Crystal  System  Method  Remark  Result
(0001) face of 4H-SiC with a single hydrogen atom on every outermost silicon  reaction Si-H* + Hf(MeCp)2Me(OMe) → Si-OMe* + HfH(MeCp)2Me (Hf(MeCp)2Me(OMe) = methoxo(methyl)bis(methylcyclopentadienyl)hafnium), 0.98 nm² slab cell, gas phase at 10 Pa  transition-state theory on optB88-vdW//r²SCAN+rVV10  r2SCAN+rVV10 missed its lab check on sticking probabilities; a lower path may exist; on the hexagonally stacked one of this polytype's two terraces; with estimated vibrations  log10 of the net rate per site in s⁻¹, ignoring competing reactions (150 °C) -27.4; log10 of the net rate per site in s⁻¹, ignoring competing reactions (250 °C) -23.2; log10 of the net rate per site in s⁻¹, ignoring competing reactions (350 °C) -20.3; log10 of the net rate per site in s⁻¹, ignoring competing reactions (450 °C) -18.2
Si(100)(2×1) saturated with one NH2/H pair per dimer (all NH2 on one side of the row)  reaction Si-H* + MoOCl4 → Si-Cl* + MoHOCl3, A = 1.18 nm² per cell  r²SCAN+rVV10  this method missed its lab check on barriers  transition-state energy (relative to the separated reactants) -0.56 eV
OH-terminated amorphous HfO2 (6.7 OH nm⁻²)  reaction O-H* + HfCl4 → O-HfCl3* + HCl at a full inhibitor layer of pivalic acid (bound by tBuCOOH + OH* → C5H9O2* + H2O; 3.3 per nm²), A = 1.19 nm² per cell  rev-vdW-DF2//r²SCAN+rVV10  not checked against measurements; one patch of a glass that a learned potential made; the inhibitors move aside, over an unknown barrier  reaction energy (from the separated reactants to the adsorbed products) -0.65 eV; reaction energy (from the separated reactants to the separated products) 0.02 eV
amorphous Si3N4, surface groups: 4.3 NH2/nm² + 4.3 NH/nm²  reaction N-H* + MoCl5 → N-MoCl4* + HCl at a full inhibitor layer of butyltrihydroxysilane (bound by Si(nBu)(OH)3 + NH2* → SiC4H11O3* + NH3; 3.4 per nm²), 1.16 nm² slab cell, gas phase at 10 Pa  transition-state theory on optB88-vdW//r²SCAN+rVV10  not checked against measurements; a higher saddle may lie on the way; from a constrained structure, not a true saddle; its edge-sharing tetrahedra may be unusually reactive; its electronic state is in doubt; one patch of a glass that a learned potential made; the slab has a lower form; with estimated vibrations  log10 of the rate constant of the reaction from the adsorbed state in s⁻¹ (400 °C) -12.0
bare TiN(100)  tricarbonyl(1,3-cyclohexadiene)ruthenium adsorbed on a full inhibitor layer of aniline (bound by aniline → C6H6N* + ½ H2; 4.5 per nm²), 1.78 nm² cell  rev-vdW-DF2//r²SCAN+rVV10  not checked against measurements  molecular adsorption energy (negative if bound) -0.42 eV
AlN(0001) with 75% of the surface Al atoms bearing NH2 and 25% bearing NH3  reaction N-H* + MoOCl4 → N-MoOCl3* + HCl, A = 1.00 nm² per cell  HSE06-D3(BJ)//r²SCAN+rVV10  not checked against measurements; the polar slab has an unscreened field  reaction energy (from the separated reactants to the separated products, with the surface annealed) -1.38 eV
OH-terminated amorphous SiO2 (4.1 OH nm⁻²)  tricarbonyl(trimethylenemethane)ruthenium adsorbed on a full inhibitor layer of 1,3-diisopropylimidazol-2-ylidene (bound by IiPr + H* → C9H17N2*; 0.7 per nm²), A = 1.45 nm² per cell  rev-vdW-DF2//r²SCAN+rVV10  not checked against measurements; one patch of a glass that a learned potential made; the slab has a lower form  molecular adsorption energy (negative if bound) -0.60 eV
clean W(110)  bis(acetylacetonato)dioxomolybdenum adsorbed on a full inhibitor layer of (dimethylamino)trimethylsilane (bound by SiMe3(NMe2) → SiC5H14N* + ½ H2; 2.0 per nm²), less one molecule per cell,, A = 1.48 nm² per cell  r²SCAN+rVV10  -  shortest distance from the molecule's O to the surface's W 2.03 Å; shortest distance from the molecule's Mo to the surface's W 2.63 Å; height of the precursor's Mo above the undisturbed layer's top heavy atom -2.3 Å; net Bader charge of the adsorbed molecule -2.80 e
clean Cu(110)  reaction MoCl5 → MoCl5* (between the inhibitors) at a full inhibitor layer of aniline (bound by aniline → C6H6N* + ½ H2; 3.7 per nm²), A = 1.08 nm² per cell  r²SCAN+rVV10  not checked against measurements; the adsorbed precursor is ionized, so this holds only at about one per cell; the top may be a constrained point on the way into the layer  activation barrier (from the adsorbed state) 0.34 eV
clean Ru(0001)  reaction Ru(tmm)(CO)3 → C7H5O3Ru* + H* (by C-H scission; Ru(tmm)(CO)3 = tricarbonyl(trimethylenemethane)ruthenium) at a full inhibitor layer of butyltrihydroxysilane (bound by Si(nBu)(OH)3 → SiC4H11O3* + ½ H2; 5.1 per nm²), 1.57 nm² slab cell, gas phase at 10 Pa  transition-state theory on optB88-vdW//r²SCAN+rVV10  not checked against measurements; from a constrained structure, not a true saddle; the inhibitors move aside, over an unknown barrier; with estimated vibrations  Arrhenius activation energy of the reaction from the adsorbed state (250 °C) 4.22 eV; log10 of the rate constant of the reaction from the adsorbed state in s⁻¹ (250 °C) -28.2; log10 of the reaction probability per collision (250 °C) -41.6
bare Mo(110)  reaction [C6H12BO2]* + MoCl5 → Cl* + [C6H12BO2]MoCl4* at a full inhibitor layer of pinacolborane (bound by HBpin → BC6H12O2* + ½ H2; 2.6 per nm²), 1.54 nm² cell  r²SCAN+rVV10  not checked against measurements; the top is only an upper limit; the top may be a constrained point on the way into the layer  transition-state energy (relative to the separated reactants) -1.42 eV
amorphous Al2O3 with 7.2 OH per nm²  reaction O-H* + ZnEt2 → O-ZnEt* + C2H6 (ZnEt2 = diethylzinc) at a full inhibitor layer of (dimethylamino)trimethylsilane (bound by SiMe3(NMe2) + H* → SiC3H9* + C2H7N; 2.7 per nm²), 1.11 nm² cell, gas at 10 Pa  transition-state theory on optB88-vdW//r²SCAN+rVV10  not checked against measurements; one patch of a glass that a learned potential made; the slab has a lower form; with estimated vibrations  Arrhenius activation energy of the reaction from the adsorbed state (250 °C) 0.72 eV; log10 of the rate constant of the reaction from the adsorbed state in s⁻¹ (250 °C) 5.2; log10 of the reverse rate constant in s⁻¹ (250 °C) -2.7; log10 of the rate constant of desorption of the gaseous product in s⁻¹ (250 °C) 12.4; log10 of the reaction probability per collision (250 °C) -4.4
bare Cu(111) versus amorphous HfO2 with 6.7 OH per nm²  initial uptake of tetraisopropoxohafnium with no inhibitor, precursor at 10 Pa  transition-state theory on r²SCAN+rVV10 (no better than guessing on published processes)  this method missed its lab check on sticking probabilities; first steps on ideal surfaces, not a film's selectivity; one patch of a glass that a learned potential made; this approach missed its lab check on selectivity; uptake on Cu(111) may be too high; uptake on HfO2 may be too high  log10 of the uptake rate on Cu(111) over that on HfO2 (150 °C) 0.0; log10 of the uptake rate on Cu(111) over that on HfO2 (250 °C) 0.0; log10 of the uptake rate on Cu(111) over that on HfO2 (350 °C) 0.0
OH-terminated wz-CoO(0001), 5.7 bridge-bonded OH per nm², a model for cobalt's native oxide  reaction O-H* + Ru(EtCp)2 → O-Ru(EtCp)* + EtCpH (Ru(EtCp)2 = bis(ethylcyclopentadienyl)ruthenium) at a full inhibitor layer of 3-hexyne (bound by hexyne + H* → C6H11*; 2.8 per nm²), 1.40 nm² slab cell, gas phase at 10 Pa  transition-state theory on optB88-vdW//r²SCAN+rVV10  not checked against measurements; from a constrained structure, not a true saddle; the final products' energy is unknown; this method nearly closes the oxide's gap; with estimated vibrations  log10 of the net rate per site in s⁻¹, ignoring competing reactions (150 °C) -72.6; log10 of the net rate per site in s⁻¹, ignoring competing reactions (250 °C) -58.9; log10 of the net rate per site in s⁻¹, ignoring competing reactions (350 °C) -49.6
amorphous WO3 slab with a surface OH density of 4.1 per nm², modeling the native oxide on tungsten  reaction O-H* + HfCl4 → O-HfCl3* + HCl at a full inhibitor layer of trimethoxy(propyl)silane (bound by Si(nPr)(OMe)3 + H* → SiC5H13O2* + CH4O; 2.0 per nm²), less one molecule per cell,, 1.46 nm² slab cell, gas phase at 10 Pa  transition-state theory on r²SCAN+rVV10  not checked against measurements; an unconfirmed saddle; one patch of a glass that a learned potential made; with estimated vibrations  Arrhenius activation energy of the reaction from the adsorbed state (250 °C) 1.33 eV; log10 of the prefactor of the reaction from the adsorbed state in s⁻¹ (250 °C) 13.1; log10 of the rate constant of the reaction from the adsorbed state in s⁻¹ (250 °C) 0.3; log10 of the reaction probability per collision (250 °C) -2.1
bare c-TaN(100) (distorted)  reaction Ru(EtCp)2 → C14H17Ru* + H* (by C-H scission, on the surface's metal atoms; Ru(EtCp)2 = bis(ethylcyclopentadienyl)ruthenium), 1.54 nm² slab cell, gas phase at 10 Pa  transition-state theory on r²SCAN+rVV10  this method missed its lab check on sticking probabilities; a higher saddle may lie on the way; a structure isn't fully relaxed; the ideal slab's distortion is peculiar to this cell; with estimated vibrations  log10 of the prefactor of the reaction from the adsorbed state in s⁻¹ (250 °C) 11.4; log10 of the rate constant of the reaction from the adsorbed state in s⁻¹ (250 °C) 3.0
Cu2O(100) with 5.6 bridging OH per nm² (a model of copper's native oxide), carrying the product of O-H* + Ru(EtCp)(NC4H4) → O-Ru(EtCp)* + pyrrole  reaction Ru(EtCp)* + H2 → RuH(EtCp)* + H* (with that H on an atom that held the fragment), 1.43 nm² cell, gas at 10 Pa  transition-state theory on rev-vdW-DF2//r²SCAN+rVV10  not checked against measurements; a lower path may exist; the precursor's own reaction is doubtful; the product can fall back, so it assumes a further step that takes 1 s; with estimated vibrations  log10 of the net rate per site in s⁻¹, ignoring competing reactions (150 °C) -18.9; log10 of the net rate per site in s⁻¹, ignoring competing reactions (250 °C) -17.2; log10 of the net rate per site in s⁻¹, ignoring competing reactions (350 °C) -16.1; log10 of the net rate per site in s⁻¹, ignoring competing reactions (450 °C) -15.3
amorphous MoO3, OH coverage 4.1 nm⁻² (native MoOx model)  reaction O-[C6H11]* + Hf(NMe2)4 → O-Hf(NMe2)3* + [C6H11]NMe2 (Hf(NMe2)4 = tetrakis(dimethylamido)hafnium) at a full inhibitor layer of 3-hexyne (bound by hexyne + H* → C6H11*; 2.7 per nm²), 1.46 nm² slab cell, gas phase at 10 Pa  transition-state theory on r²SCAN+rVV10  not checked against measurements; a higher saddle may lie on the way; a structure isn't fully relaxed; from a constrained structure, not a true saddle; its electronic state is in doubt; one patch of a glass that a learned potential made; other bonds change too; the true top may be higher; with estimated vibrations  log10 of the net rate per site in s⁻¹, ignoring competing reactions (150 °C) 4.1; log10 of the net rate per site in s⁻¹, ignoring competing reactions (250 °C) 4.1; log10 of the net rate per site in s⁻¹, ignoring competing reactions (350 °C) 4.0
hydroxylated wz-ZnO(0001) slab with a bridging OH surface density of 5.6 nm⁻²  Mo(CO)6 adsorbed, A = 1.08 nm² per cell  transition-state theory on ωB97M-V//r²SCAN+rVV10  not checked against measurements; the polar slab has an unscreened field  Arrhenius activation energy of molecular desorption (250 °C) 0.48 eV; log10 of the rate constant of molecular desorption in s⁻¹ (150 °C) 11.2; log10 of the rate constant of molecular desorption in s⁻¹ (250 °C) 12.3; log10 of the rate constant of molecular desorption in s⁻¹ (350 °C) 13.0
CoSi2(111) (bare, Si-Co-Si termination)  reaction aniline → NHPh* + H* (by N-H scission), A = 1.10 nm² per cell  r²SCAN+rVV10  this method missed its lab check on barriers  activation barrier (from the adsorbed state) 0.99 eV; transition-state energy (relative to the separated reactants) -0.31 eV
TiC (100), bare  reaction Ru(tmm)(CO)3 → C7H5O3Ru* + H* (by C-H scission; Ru(tmm)(CO)3 = tricarbonyl(trimethylenemethane)ruthenium), A = 1.21 nm² per cell  RPBE//r²SCAN+rVV10  not checked against measurements  reaction energy (from the separated reactants to the adsorbed products, with the surface annealed) 2.15 eV
clean Co(0001)  reaction C2H5O* + H2 → EtOH + H* at a full inhibitor layer of ethanol (bound by EtOH → C2H5O* + ½ H2; 5.4 per nm²), 1.47 nm² slab cell, gas phase at 10 Pa  transition-state theory on rev-vdW-DF2//r²SCAN+rVV10  r2SCAN+rVV10 missed its lab check on layers' densities and losses  log10 of the reverse rate constant in s⁻¹ (250 °C) 5.6; log10 of the reaction probability per collision (250 °C) -7.6
clean Pt(111)  reaction [C4H7O]* + Hf(NMe2)4 → NMe2* + [C4H7O]Hf(NMe2)3* (Hf(NMe2)4 = tetrakis(dimethylamido)hafnium) at a full inhibitor layer of butanal (bound by butanal → C4H7O* + ½ H2; 5.4 per nm²), 1.67 nm² slab cell, gas phase at 10 Pa  transition-state theory on optB88-vdW//r²SCAN+rVV10  not checked against measurements; a structure isn't fully relaxed; from a constrained structure, not a true saddle; the reference layer relaxed to a lower form; with estimated vibrations  log10 of the rate constant of the reaction from the adsorbed state in s⁻¹ (250 °C) -22.1
Si0.5Ge0.5(100), with OH on each dimer's Si and H on its Ge, on alternate sides of the row  reaction O-H* + MoCl5 → O-MoCl4* + HCl, 1.22 nm² cell  r²SCAN+rVV10  not checked against measurements; one random arrangement of the alloy  reaction energy (from the separated reactants to the adsorbed products) -1.23 eV; reaction energy (from the separated reactants to the separated products) -0.87 eV; desorption energy of the gaseous product 0.36 eV